{"compound": "6H-barium ruthenium trioxide", "space_group": "P63/mmc", "method": "LDA", "remark": "doubtful: it includes the strain energy of another functional's geometry", "heat of formation [eV per atom]": -2.3}